{"formula": "NbSSe", "case": "nanosheet", "xc": "GGA-PBE", "remark": "doubtful", "average DOS within approximately ±0.4 eV of the Fermi level [states/eV per atom]": 0.687}
{"formula": "rhombohedral NbZrC₂", "sg": "R3̄m", "case": "neutral Nb vacancy, 28 atoms/cell", "xc": "r²SCAN", "average DOS within approximately ±0.4 eV of the Fermi level [states/eV per atom]": 0.251}
{"formula": "cubic Laves phase Pt₂Na", "case": "neutral Na vacancy, 24 atoms/cell", "xc": "rSCAN", "remark": "doubtful", "average DOS within approximately ±0.4 eV of the Fermi level [states/eV per atom]": 0.444}
{"formula": "tetragonal Ti₂Zr₂HfN₅", "sg": "I4/mmm", "case": "Cl-for-N substitution (next to 1 Ti and 5 Zr), 20% Cl substitution", "xc": "optB88-vdW", "remark": "doubtful: the average over energy may be far from the value at the Fermi level itself, and can even change the other way", "average DOS within approximately ±0.4 eV of the Fermi level [states/eV per atom]": 0.396}
{"formula": "trigonal Sn₆CuAu₅", "sg": "P3̄m1", "case": "Pd-for-Au substitution (site 2 of 3), 20% Pd substitution", "xc": "GGA-PBEsol", "average DOS within approximately ±0.4 eV of the Fermi level [states/eV per atom]": 0.365}
{"formula": "tetragonal Co₂RuTa", "sg": "P4/mmm", "case": "neutral Ru-on-Ta antisite defect, 32 atoms/cell", "xc": "r²SCAN", "average DOS within approximately ±0.4 eV of the Fermi level [states/eV per atom]": 0.958}
{"formula": "W3Mo", "sg": "R-3m", "case": "Cr substituting for Mo, under +1% of biaxial strain in the (0001) plane ({111} on the underlying cubic axes), 12.5% Cr", "xc": "PW91", "remark": "doubtful", "average DOS within approximately ±0.4 eV of the Fermi level [states/eV per atom]": 0.557}
{"formula": "δ-MoN", "sg": "P63mc", "case": "O substituting for N (site 2 of 2), 1 in 16", "xc": "BLYP", "average DOS within approximately ±0.4 eV of the Fermi level [states/eV per atom]": 0.387}
{"formula": "ZrNbCN", "sg": "P4/mmm", "xc": "WC", "average DOS within approximately ±0.4 eV of the Fermi level [states/eV per atom]": 0.376}
{"formula": "B2 ZnMn", "case": "neutral Mn vacancy, 32 atoms/cell", "xc": "GGA-PBE", "average DOS within approximately ±0.4 eV of the Fermi level [states/eV per atom]": 0.589, "spin polarisation near the Fermi level [%]": -6.36, "net μ_spin per cell [μB]": 4.006, "largest local spin magnetic moment μ_spin [μB]": 3.583}
{"formula": "BaPd2As2", "sg": "P4/mmm", "case": "Sb substituting for As, 12.5% Sb", "xc": "GGA-PBEsol", "average DOS within approximately ±0.4 eV of the Fermi level [states/eV per atom]": 0.517}
{"formula": "eta-Hf₃N₂", "case": "neutral N self-interstitial, 35 atoms/cell", "xc": "GGA-PBEsol", "average DOS within approximately ±0.4 eV of the Fermi level [states/eV per atom]": 0.326}
{"formula": "NbWMo2S8", "sg": "P-6m2", "case": "In substituting for Mo, 1 in 8", "xc": "r2SCAN+D3(BJ)", "average DOS within approximately ±0.4 eV of the Fermi level [states/eV per atom]": 0.298}
{"formula": "C15 TiCo2", "sg": "Fd-3m", "case": "neutral Ti-on-Co antisite, 24-atom cell", "xc": "GGA-PBEsol", "average DOS within approximately ±0.4 eV of the Fermi level [states/eV per atom]": 1.332}
{"formula": "orthorhombic RuB₂", "case": "neutral H in an interstitial position, 24 atoms/cell", "xc": "LDA", "average DOS within approximately ±0.4 eV of the Fermi level [states/eV per atom]": 0.294}
{"formula": "TaWS2Se2", "sg": "P3m1", "case": "Bi substituting for Se (next to 3 W), 1 in 8", "xc": "PBE+D3(BJ)", "remark": "doubtful", "average DOS within approximately ±0.4 eV of the Fermi level [states/eV per atom]": 0.507}
{"formula": "Si4GeC3", "sg": "P-43m", "xc": "SCAN", "remark": "doubtful", "average DOS within approximately ±0.4 eV of the Fermi level [states/eV per atom]": 0.098}
{"formula": "rhombohedral Ca₂N", "sg": "R3̄m", "xc": "GGA-PBE", "average DOS within approximately ±0.4 eV of the Fermi level [states/eV per atom]": 0.314}
{"formula": "triclinic Sn₃Cu₂Au", "sg": "P1̄", "case": "neutral N in an interstitial position, 24 atoms/cell", "xc": "r²SCAN", "average DOS within approximately ±0.4 eV of the Fermi level [states/eV per atom]": 0.329}
{"formula": "TaNb2N3", "sg": "Cm", "case": "S substituting for N (next to 3 Nb and 3 Ta), 1 in 18", "xc": "GGA-PBEsol", "average DOS within approximately ±0.4 eV of the Fermi level [states/eV per atom]": 0.093}
{"formula": "WC-type VN", "case": "C-for-N substitution, 5.56% C substitution", "xc": "GGA-PBE", "remark": "doubtful", "average DOS within approximately ±0.4 eV of the Fermi level [states/eV per atom]": 0.271}
{"formula": "tetragonal AlZn₂Zr", "sg": "P4/mmm", "case": "Cd-for-Al substitution, 12.5% Cd substitution", "xc": "GGA-PBE", "average DOS within approximately ±0.4 eV of the Fermi level [states/eV per atom]": 0.381}
{"formula": "NbCrN", "sg": "P4/nmm", "xc": "vdW-DF-cx", "average DOS within approximately ±0.4 eV of the Fermi level [states/eV per atom]": 0.387}
{"formula": "α-Ca", "xc": "GGA-PBE", "average DOS within approximately ±0.4 eV of the Fermi level [states/eV per atom]": 1.180, "Drude ħω_p (rms average over x, y and z) [eV]": 4.243, "ρ0λ averaged over transport directions [10⁻¹⁶ Ω m²]": 12.07}